{"formula": "Na4Au2PAs", "sg": "Amm2", "xc": "r2SCAN meta-GGA", "remark": "without LO-TO splitting", "highest Γ-point phonon frequency [cm⁻¹]": 327}